crystal  space group  case  functional  result
3C-silicon carbide  #216  magnesium in an interstitial position  HSE06  shortest Mg–C separation, defect charge +2 1.94 Å
cubic carbon  #227  substitutional magnesium  DD-RSH-CAM  shortest Mg–C separation, defect charge +1 1.86 Å; Mg displacement from the ideal lattice site, charge state +1 0.03 Å; shortest Mg–C separation, defect charge 0 1.84 Å; Mg displacement from the ideal lattice site, charge state 0 0.03 Å; shortest Mg–C separation, defect charge -1 1.82 Å; Mg displacement from the ideal lattice site, charge state -1 0.01 Å